Computed values

Calculations on interstitial boron at the commensurate interface between Ti(0001) and silicon-terminated CoSi2(111) (one solute atom per 0.86 nm², matched at 7:12 surface cells, rotated by 10.9°, Ti strained by -2.2% and -2.2%) with r2SCAN meta-GGA (remark: not checked against measurements; an idealized interface, with no sites tried inside the Ti; the partner has distorted; the host has moments that may be an artifact; the interface was relaxed in a higher electronic state) yield a segregation energy for the energetically preferred site, interstitial solute in bulk CoSi2 as reference (negative = stable segregation) of -3.50 eV. With r²SCAN+rVV10, we obtain for interstitial B at the coincidence interface of Si-terminated CoSi2(111) with two sheets of graphene (one solute atom per 1.10 nm², matched at 3:7 surface cells, rotated by 10.9°, graphene strained by 0.1% and 0.1%) (remark: not checked against measurements; an idealized interface, with no sites tried inside the graphene) a segregation energy for the energetically preferred site, interstitial solute in bulk CoSi2 as reference (negative = stable segregation) of -1.86 eV. With RPBE, we obtain for interstitial O at the coincidence interface of Si-terminated CoSi2(111) with bcc Ta(110) (one solute atom per 1.22 nm², matched at 5:8 surface cells, rotated by 24.7°, Ta strained by 0.5% and -1.5%) (remark: not checked against measurements; an idealized interface, with no sites tried inside the Ta) a segregation energy for the energetically preferred site, interstitial solute in bulk CoSi2 as reference (negative = stable segregation) of -2.59 eV. Calculations on interstitial H at the Σ5 (310)[001] symmetric tilt grain boundary in fluorite CoSi2 (one solute atom per 0.89 nm²) with r2SCAN meta-GGA (remark: not checked against measurements) yield a segregation energy for the energetically preferred site, interstitial solute in bulk CoSi2 as reference (negative = stable segregation) of -0.84 eV. Calculations on interstitial B at the coincidence interface of Si-terminated CoSi2(111) with N-terminated WC-type TaN(0001) (one solute atom per 0.86 nm², matched at 7:12 surface cells, rotated by 10.9°, TaN strained by -2.2% and -2.2%) with DFT (PBEsol) (remark: not checked against measurements; an idealized interface, with no sites tried inside the TaN; a lower structure may exist; the clean interface may be only metastable) yield a segregation energy for the energetically preferred site, interstitial solute in bulk CoSi2 as reference (negative = stable segregation) of -2.80 eV. With RPBE, we obtain for interstitial F at the coincidence interface of Si-terminated CoSi2(111) with Ru(0001) (one solute atom per 0.86 nm², matched at 7:13 surface cells, rotated by 5.2°, Ru strained by 2% and 2%) (remark: not checked against measurements; an idealized interface, with no sites tried inside the Ru) a segregation energy for the energetically preferred site, interstitial solute in bulk CoSi2 as reference (negative = stable segregation) of -1.12 eV.